Computed values

Q: What does derived from a search for surface states (r2SCAN+rVV10) give for AgCuMgSiTe3Se (Pc, #7)?
A: The surface-to-bulk band gap ratio (semilocal DFT) is 90 %.

Q: What does r2SCAN give for Ba3IrO6 (P21/c, #14)?
A: The weighted surface energy of the Wulff shape is 0.77 J/m^2, the relative area of the most exposed facet family in the Wulff construction is 41 %, the equilibrium morphology flatness is 1.08, the elongation of the Wulff shape is 1.06, the Wulff shape sphericity Ψ is 0.92 and the energy of formation for a particle 5 nanometres in size is -2.151 eV/atom.

Q: What does r2SCAN+U give for Ni7Al2O10 (Pmma, #51)?
A: The average volume per atom is 9.2 Å³/atom.

Q: What does r2SCAN give for Ca5YGe3 (Pnma, #62)?
A: The total magnetic moment per atom is 0.11 μB/atom.

Q: What does r2SCAN give for K3Bi2V3O12 (C2/c, #15)?
A: The E_form is -2.29 eV/atom.

Task: estimate the the study of a defect (r2SCAN+rVV10, along one configuration coordinate) result for a P_S center in MgCdS2 (Pna21, #33).
Answer: acceptor emission bandwidth at RT 0.38 eV and defect electron-phonon coupling strength (Huang-Rhys S) 14.8

Task: estimate the r2SCAN+U result for Si3O5 (P1, #1).
Answer: total magnetic moment per atom 0.00 μB/atom

Q: What does HSE06 give for Ba3In3Ge2TaO14 (P321, #150)?
A: The E_form is -2.30 eV/atom.

Task: estimate the r2SCAN+rVV10 result for CsCuTiSeS2 (P21, #4).
Answer: shear modulus of elasticity 13 GPa and Young modulus 32 GPa

Q: What does r2SCAN+U give for InVI3 (Cmcm)?
A: The largest principal effective mass of holes is 5.94 m_0, the vertical energy spacing from the valence band edge to the next band below is 0.00 eV, the minimum splitting between the top two valence bands near the VBM is 0.00 eV and the magnitude of the exchange splitting of the valence band edge is 0.00 eV.

Task: estimate the r2SCAN result for Sc3TlB5 (R-3m, #166).
Answer: average volume per atom 12.2 Å³/atom

Task: estimate the r2SCAN result for the Ti9Mo6N14 (0001) surface (P63/mcm, #193).
Answer: E_vac − E_F 5.03 eV

Task: estimate the r2SCAN result for the Ba6Sr4V6O25 (10-10) surface (P3, #143) (remark: perhaps lowered by a distortion).
Answer: E_surf 0.67 J/m^2

As measured, MgCl2 (R-3m) has a band gap of 9.2 eV.
Q: What does HSE06 give for anhydrous magnesium chloride (P42/mnm, #136)?
A: The calculated minimum direct band gap is 6.08 eV.

Q: What does the RPA on parting layers (on PBEsol's orbitals, with r2SCAN+rVV10's spacing and relaxation) give for AlO(OH) (P63mc)?
A: The exfoliation energy per unit area at the RPA level is 120.3 meV/Å².

Task: estimate the r2SCAN result for Sn5TaO8 (P-4b2, #117).
Answer: E_form -1.75 eV/atom

Q: What does r2SCAN+rVV10 give for KAc2Te3 (P63/mmc, #194)?
A: The shear modulus of elasticity is 17 GPa and the Young modulus is 43 GPa.

Q: What does r2SCAN+rVV10 give for DyY3S6 (P21/m, #11)?
A: The E_form is -2.43 eV/atom.

Q: What does HSE06 give for Ca4SnAs4 (P-421c, #114)?
A: The calculated E_g is 1.34 eV.

In the lab, MgSe (cubic) shows a density of 4.2 g/cm³.
Task: estimate the r2SCAN result for magnesium selenide (P63/mmc, #194).
Answer: crystal density 3.48 g/cm3 and energy above the convex hull of competing phases 47 meV atom⁻¹

Q: What does r2SCAN give for the WNiP2 (10-14) surface (P63/mmc, #194) (slab: large)?
A: The r²SCAN adsorption energy of C is 1.73 eV, the r²SCAN adsorption energy of O is -0.84 eV and the E_ads(C) − E_ads(O) (r2SCAN) is 2.57 eV.

Task: estimate the r2SCAN result for the (0001) facet of rhombohedral alite (C3S) (remark: may be polar).
Answer: E_surf 1.29 J/m^2

Q: What does PBEsol give for BaLaAlTiO6 (P4bm)?
A: The K_0 is 187 GPa.

As measured, Zn(IO3)2 (phase not stated) has a density of 5.064 g/cm³ (298 K).
Q: What does r2SCAN give for zinc iodate (Pa-3, #205)?
A: The crystal density is 4.53 g/cm3, the energy above the convex hull of competing phases is 38 meV atom⁻¹ and the cohesive energy of the solid is 2.92 eV/atom.